{"formula": "monoclinic RuBi3Sr2O12", "sg": "C2, No. 5", "case": "gap: HSE06, wavelength: 589, thickness: 500", "xc": "an independent-particle absorption spectrum (r²SCAN, shifted to HSE06's gap)", "calculated offset of the absorption edge above Eg [eV]": 0.08, "index of refraction n for 589 nm light": 2.41, "birefringence at 589 nm": 0.547}